{"compound": "La3Ti2N6", "space_group": "I4/mmm", "system": "(101) surface, 11.6 Å film", "method": "HISS", "remark": "doubtful: it includes the strain energy of another functional's geometry", "surface energy [J/m²]": 1.32}
{"compound": "Y₂TeSe", "space_group": "P4mm, No. 99", "system": "(110) surface, 5.8 Å thin film", "method": "DFT-HSE06", "remark": "doubtful: it includes the strain energy of another functional's geometry", "surface energy [J/m²]": 0.27}
{"compound": "VAgSrTe₃", "space_group": "P2₁/m, No. 11", "system": "(100) surface, 7.6 Å thin film", "method": "DFT (LDA)", "remark": "doubtful: it includes the strain energy of another functional's geometry", "surface energy [J/m²]": 0.54}
{"compound": "MgRh2", "space_group": "P63/mmc", "system": "(10-10) surface, 8.8 Å film", "method": "HSE12", "remark": "doubtful: it includes the strain energy of another functional's geometry", "surface energy [J/m²]": 1.66}
{"compound": "Cu₂Ag₇", "space_group": "C2/m, No. 12", "system": "(100) surface, 13.0 Å thin film", "method": "PET-MAD-S 1.6 (machine-learned potential)", "surface energy [J/m²]": 1.30}
{"compound": "CuNi₂Ti", "space_group": "Pmmn, No. 59", "system": "(100) surface, 4.2 Å thin film", "method": "optPBE-vdW", "remark": "doubtful: it includes the strain energy of another functional's geometry", "surface energy [J/m²]": 1.93}
{"compound": "In₃PtY₄", "space_group": "P4/mmm, No. 123", "system": "(110) surface, 5.0 Å thin film", "method": "PET-OMAD-S (machine-learned potential)", "surface energy [J/m²]": 0.86}
{"compound": "In₈Ag", "space_group": "I4/mmm, No. 139", "system": "(100) surface, 19.6 Å thin film", "method": "DFT-r2SCAN", "surface energy [J/m²]": 0.39}
{"compound": "Zn2HfO4", "space_group": "Pbam", "system": "(010) surface, 14.4 Å film", "method": "DFT-r2SCAN", "surface energy [J/m²]": 0.55}
{"compound": "Y₂CaO₂", "space_group": "I4/mmm, No. 139", "system": "(100) surface, 5.8 Å thin film", "method": "DFT-r2SCAN", "surface energy [J/m²]": 0.83}
{"compound": "MgBeSn2As4", "space_group": "I-4", "system": "(100) surface, 5.8 Å film", "method": "DFT-PBEsol", "surface energy [J/m²]": 0.72}
{"compound": "FeCr₄Nb₅", "space_group": "P4/mmm, No. 123", "system": "(110) surface, 8.6 Å thin film", "method": "r²SCAN+rVV10", "remark": "doubtful: it includes the strain energy of another functional's geometry", "surface energy [J/m²]": 2.65}
{"compound": "Ga₄NiRu₂La", "space_group": "R3̄m, No. 166", "system": "(101̄0) surface, 4.8 Å thin film", "method": "DFT-PBEsol", "surface energy [J/m²]": 1.50}
{"compound": "Zn₄Ag", "space_group": "Immm, No. 71", "system": "(001) surface, 13.6 Å thin film", "method": "DFT-PBEsol", "surface energy [J/m²]": 1.27}
{"compound": "La4PdNi", "space_group": "P4/mcc", "system": "(101) surface, 7.1 Å film", "method": "MACE-MPA-0 (machine-learned potential)", "surface energy [J/m²]": 0.64}
{"compound": "Au₅PdCa₆", "space_group": "Cmmm, No. 65", "system": "(010) surface, 22.6 Å thin film", "method": "SevenNet-0 (machine-learned potential)", "surface energy [J/m²]": 0.41}
{"compound": "Y2Zn6Ge3", "space_group": "P-62m", "system": "(10-10) surface, 6.5 Å film", "method": "PET-MAD-S 1.6 (machine-learned potential)", "surface energy [J/m²]": 1.14}
{"compound": "Ag4Cu", "space_group": "Cmcm", "system": "(001) surface, 6.0 Å film", "method": "PET-MAD-S 1.6 (machine-learned potential)", "surface energy [J/m²]": 1.10}
{"compound": "SnCuAuAg", "space_group": "P3m1, No. 156", "system": "(112̄0) surface, 4.2 Å thin film", "method": "PET-OMat-S (machine-learned potential)", "surface energy [J/m²]": 0.68}
{"compound": "AgSr₄", "space_group": "I4/m, No. 87", "system": "(001) surface, 8.1 Å thin film", "method": "r²SCAN+D3(BJ)-ATM+SOC", "remark": "doubtful: it includes the strain energy of another functional's geometry", "surface energy [J/m²]": 0.54}
{"compound": "SnScTe", "space_group": "P4/nmm, No. 129", "system": "(101) surface, 11.1 Å thin film", "method": "DFT-PBEsol", "surface energy [J/m²]": 0.78}
{"compound": "Pd₈Pt", "space_group": "I4/mmm, No. 139", "system": "(001) surface, 7.8 Å thin film", "method": "PET-OMAD-S (machine-learned potential)", "surface energy [J/m²]": 1.81}
{"compound": "CdBa₂P₂", "space_group": "Cmc2₁, No. 36", "system": "(100) surface, 6.7 Å thin film", "method": "DFT-PBEsol", "surface energy [J/m²]": 0.88}
{"compound": "TaAu5", "space_group": "C2/m", "system": "(100) surface, 6.0 Å film", "method": "EAM (force field)", "surface energy [J/m²]": 0.71}
{"compound": "SnPdBa", "space_group": "P2₁3, No. 198", "system": "(001) surface, 14.2 Å thin film", "method": "DFT-r2SCAN", "remark": "doubtful: it includes the strain energy of another functional's geometry", "surface energy [J/m²]": 0.79}
{"compound": "TiVO4", "space_group": "Pmc21", "system": "(010) surface, 8.7 Å film", "method": "SevenNet-0 (machine-learned potential)", "surface energy [J/m²]": 1.25}
{"compound": "CdMgSeTe", "space_group": "Cc, No. 9", "system": "(010) surface, 8.8 Å thin film", "method": "DFT (LDA)", "remark": "doubtful: it includes the strain energy of another functional's geometry", "surface energy [J/m²]": 0.39}
{"compound": "CoHfSi₂", "space_group": "Cmcm, No. 63", "system": "(001) surface, 7.8 Å thin film", "method": "DFT-PBEsol", "surface energy [J/m²]": 1.81}
{"compound": "PdRh", "space_group": "P3m1, No. 156", "system": "(112̄0) surface, 6.8 Å thin film", "method": "DFT-HSE06", "remark": "doubtful: it includes the strain energy of another functional's geometry", "surface energy [J/m²]": 1.87}
{"compound": "MnSe", "space_group": "P6₃/mmc, No. 194", "system": "(112̄0) surface, 5.6 Å thin film", "method": "PET-OMat-S (machine-learned potential)", "remark": "not the ground state", "surface energy [J/m²]": 0.54}
{"compound": "AuPdZr₄", "space_group": "P4/mmm, No. 123", "system": "(110) surface, 4.7 Å thin film", "method": "vdW-DF3-opt2", "remark": "doubtful: it includes the strain energy of another functional's geometry", "surface energy [J/m²]": 1.86}
{"compound": "Au₂CaSr₂", "space_group": "P4/mbm, No. 127", "system": "(100) surface, 12.1 Å thin film", "method": "DFT-PBEsol", "surface energy [J/m²]": 0.69}